compound; space group; theory; mean electron mass [electron masses]
BeSe; P63/mmc; DFT-r2SCAN; 0.38